DFT results

Q: What does PET-OMat-S (machine-learned potential) give for the point defect V$_{C}^{×}$ (site 1 of 3) in Zr$_{4}$WC$_{5}$ (R-3m, #166) (30-atom supercell, referenced to the pure elements)?
A: The formation energy is 0.91 eV.

Q: What does rigid-ion Morse (force field) give for alpha-PbO2-type germanium oxide(100) surface (thickness t = 8.6 Å)?
A: The surface energy is 2.82 J/m².

Q: What does HSE06 hybrid DFT give for the point defect Se$_{P}$ in Al$_{4}$P$_{3}$N (P-43m, #215) (1/12 substitution)?
A: The calculated widest gap near the Fermi level is 1.216 eV and the calculated gap between filled and empty levels is 0.000 eV.

Task: estimate the PBE+D3(BJ) result for WMoSe3Te (P3m1).
Answer: lattice constant a 3.327 Å and lattice constant c 13.00 Å

Q: What does DFT-LDA give for the (100) surface of KLaTiO4 (P4/nmm) (5.7 Å film)?
A: The electron affinity is 2.28 eV.

Task: estimate the DFT-LDA result for a neutral S vacancy in 2H-MoS2 (P63/mmc) (24-atom cell, Mo-rich) (remark: doubtful: it includes the strain energy of another functional's geometry).
Answer: formation energy 1.89 eV

Task: estimate the revPBE+D3(BJ) result for a sheet of SnSiS2Se2 (Pm) (1 layer) (remark: doubtful).
Answer: electron affinity 5.34 eV

Q: What does rev-vdW-DF2 give for a 2D sheet of antimony(III) sulfide (R-3m, #166) (2 layers thick)?
A: The electron affinity is 5.37 eV.

Task: estimate the GGA-PBEsol result for Ga$_{5}$As$_{2}$Sb$_{3}$(11-20) surface (R3m, #160) (thickness t = 4.3 Å).
Answer: electron affinity 3.74 eV

Task: estimate the r2SCAN meta-GGA result for Mg$_{2}$Cd$_{2}$Zn$_{3}$HgTe$_{8}$ (Cm, #8).
Answer: mean distance from Hg to its 4 nearest neighbours 2.838 Å and mean distance from Zn to its 4 nearest neighbours 2.673 Å

Q: What does GGA-PBEsol give for A-type yttrium(III) oxide(0001) surface (thickness t = 5.8 Å)?
A: The electron affinity is 2.51 eV.
In experiments on Y2O3 (Ia-3), the electron affinity is 1.84 eV.

Task: estimate the DFT-LDA result for W$_{3}$Pd$_{3}$SiGe$_{2}$ (P-6, #174).
Answer: volume 14.5 Å³ per atom

Q: What does GGA-PBEsol give for As substituting for O (site 1 of 3) in Ta2O5 (Pbam) (1 in 20)?
A: The net spin moment of the cell is 1.003 μB and the largest spin moment on one atom is 0.372 μB.

Task: estimate the GGA-PBEsol result for the point defect W$_{Nb}$ (next to 3 C and 3 N) in Nb$_{3}$CN$_{2}$ (P-6m2, #187) (1/12 substitution).
Answer: substitution energy 0.49 eV

Q: What does r²SCAN+D3(BJ) give for BiSb$_{5}$Te$_{9}$ (Cm, #8)?
A: The lattice constant a is 20.85 Å, the lattice constant b is 4.296 Å, the lattice constant c is 14.35 Å, the density is 6.569 g/cm³, the mean distance to the nearest neighbour is 3.029 Å and the β of the conventional cell is 129.4 °.

Q: What does r2SCAN meta-GGA give for TaMoN$_{2}$ (P-3m1, #164)?
A: The density of states within about 0.2 eV of the Fermi level is 0.377 states/eV per atom and the mean Fermi velocity is 6.405 10⁵ m/s.

Q: What does GGA-PBEsol give for the (11-20) surface of InAlAsSb (R3m) (6.4 Å film) (remark: doubtful: the gap is so narrow that the bands may be crossed or inverted)?
A: The calculated band gap is 0.10 eV.

Task: estimate the AM05 result for Bi substituting for Sb (site 2 of 2) in GeSb2Se2Te2 (R3m) (1 in 8) (remark: doubtful: it includes the strain energy of another functional's geometry).
Answer: substitution energy -0.25 eV

Task: estimate the DFT-LDA result for a (110)-oriented film of potassium silicofluoride (t ≈ 12 Å, outermost F atoms replaced with Br).
Answer: electron affinity 2.89 eV

Q: What does PW91 give for a (010)-oriented surface of modderite (cobalt monoarsenide) (thickness t = 6.9 Å)?
A: The density of states within about 0.4 eV of the Fermi level is 0.842 states/eV per atom.

Q: What does HSE06@PBE give for hafnium germanate (Cmmm, #65)?
A: The calculated smallest direct gap is 3.438 eV.

Q: What does GGA-PBE give for W$_{3}$Ge$_{2}$Si$_{4}$ (C2/m, #12)?
A: The lowest optical phonon at the zone centre (negative if imaginary) is 143.1 cm⁻¹.

Task: estimate the GGA-PBEsol result for BiBa$_{3}$N (P6$_{3}$/mmc, #194).
Answer: lattice constant a 7.550 Å, lattice constant c 6.618 Å, density 6.455 g/cm³, mean distance to the nearest neighbour 2.880 Å and mean distance from Bi to its 12 nearest neighbours 3.898 Å
Experimentally, it has a = 7.611, c = 6.679 Å (2H, BaNiO3 type).

Q: What does mBJ give for Si$_{2}$P$_{2}$O (Cmc2$_{1}$, #36)?
A: The calculated widest gap near the Fermi level is 2.192 eV and the calculated gap between filled and empty levels is 2.192 eV.

Task: estimate the r²SCAN+D3(BJ)-ATM result for a 2D sheet of 3R-tungsten disulphide (R3m, #160) (1-layer slab).
Answer: cleavage energy 0.32 J/m²

Q: What does r²SCAN+rVV10 give for a neutral Al vacancy (site 3 of 5) in NiCuAl5 (R3m) (28-atom cell, from the pure elements)?
A: The formation energy is 0.93 eV.

Q: What does GGA-PBEsol give for Ta$_{2}$W$_{2}$CN$_{3}$ (Fmm2, #42)?
A: The formation energy is -0.83 eV per atom.

Q: What does rSCAN give for a (100)-oriented surface of lautite (CuAsS) (thickness t = 11.3 Å) (remark: doubtful: it includes the strain energy of another functional's geometry)?
A: The surface energy is 0.46 J/m².

Q: What does GGA-PBE give for the (010) surface of Ta3CN2 (Amm2) (13.8 Å film)?
A: The work function is 4.41 eV.

Q: What does PET-MAD-S 1.6 (machine-learned potential) give for magnesium germanium nitride(11-20) surface (R3m, #160) (thickness t = 4.8 Å)?
A: The surface energy is 1.50 J/m².

Task: estimate the HSE06 hybrid DFT result for the (010) surface of AuAlC2N4 (C2/m) (7.9 Å film).
Answer: calculated band gap 3.55 eV

Task: estimate the GGA-PBE result for corundum-type indium sesquioxide(0001) surface (thickness t = 12.3 Å).
Answer: calculated band gap 1.22 eV
Measurements on bulk In2O3 (corundum type, R-3c) find a band gap of 3.0 eV (approximate).